First-principles data

Compound  Symmetry  Theory  Density of states within about 0.2 eV of the Fermi level [states/eV per atom]
tetragonal Y<sub>3</sub>CuNi<sub>2</sub>  P4/mmm  HSE06  0.500